Q: What does r2SCAN+rVV10 shifted to the HSE06 gap give for TlFrSb in C2/m, No. 12?
A: The refractive index (589 nm, 14° from c) is 2.99, the refractive index along the b axis at 589 nm is 3.30 and the refractive index at 589 nm in a direction 43° from the a axis is 3.38.

Q: What does r2SCAN+rVV10 shifted to the HSE06 gap give for C5H10Cl3MoO2 in P-1?
A: The absorption threshold for vertical transitions at α = 1 μm⁻¹ is 3.23 eV, the calculated blueshift of the absorption onset from the bandgap is 0.43 eV, the absorption threshold for vertical transitions at α = 10 μm⁻¹ is 4.49 eV, the direct absorption coefficient at 589 nm is 0.00 per μm and the limiting efficiency of a 0.5-micrometre-thick solar cell based on the direct absorption spectrum is 1.1 %.